Calculated properties

Substitutional Cr on the Mo site (site 1 of 2) in Ta₄NbMo₂C₇ (space group Cm) (substituted fraction x = 1/6) was studied in DFT (PBEsol), where its substitution energy equals 0.36 eV.

Sc₄ZrPd₅ (space group P4/mmm) was studied in HSE06 hybrid DFT (remark: doubtful: it includes the strain energy of another functional's geometry), where its ΔE_f equals -0.97 eV per atom.

Within r2SCAN meta-GGA, substitutional Hf on the Sc site in ScMnAsO (space group P4/nmm) (substituted fraction x = 1/8) (remark: doubtful) is found to have a net spin magnetisation per cell of 15.6 μB.

a TiPo(101̄0) slab (space group P6₃/mmc) (12.9-Å-thick slab) was studied in r2SCAN+SOC (remark: doubtful: it includes the strain energy of another functional's geometry), where its surface energy equals -0.12 J/m2.

Within r2SCAN meta-GGA, Mg₃Zn₅S₃O₂SeTe₂ (space group Pmm2) (remark: doubtful: the cell and its end members may not have kept one structure) is found to have a ΔE_mix vs. Pmm2 Zn₈S₃O₂SeTe₂ and Pmm2 Mg₈S₃O₂SeTe₂ of -23.58 meV/atom.

Ba₃FeSb₂O₆ (space group P3̄m1) was studied in MACE-MPA-0 (machine-learned potential) (remark: not the ground state), where its average volume per atom equals 18.5 Å³ per atom.

A 2D form of Ta₂Te₃ (space group P2₁/m) (1-layer) was studied in r2SCAN+D3(BJ), where its calculated energy band gap equals 0.00 eV.

A neutral native Fe interstitial in RbAg₂FeV₂O₈ (space group P3̄) (42 atoms per supercell, pure elements as reference) was studied in DFT (PBEsol) (remark: not the ground state), where its E_f equals 1.48 eV.

Within r2SCAN+rVV10, V₄CrIr₅ (space group P4/mmm) (remark: doubtful: it includes the strain energy of another functional's geometry) is found to have a ΔE_f of -0.45 eV per atom.

Within HSE06 hybrid DFT, substitutional Ge on the Hg site in wurtz-stannite Cu₂HgSiS₄ (substituted fraction x = 1/4) is found to have a substitution energy of 0.72 eV.

Within DFT (PBEsol), a Ti₂VC₃(100) slab (space group I4/mmm) (6.0-Å-thick slab) is found to have a density of electronic states g(E) within roughly 0.2 eV on either side of the Fermi level of 0.519 states/eV per atom.

A (100)-oriented film of SrB₂C₂ (thickness ≈ 8 Å, indexed as {110} in the underlying tetragonal cell) was studied in HISS, where its calculated energy band gap equals 1.45 eV.